Computed values

r2SCAN+D3(BJ) predicts that HfSnS4 [P3m1] (+1.5% shear strain between [1-100] and [11-20]) (remark: doubtful) has a directionally averaged hole effective mass (harmonic mean) of 0.933 m_0.